Within DFT (r2SCAN), Cs₂InGaF₆ (space group P1) is found to have a bulk modulus of 21 GPa.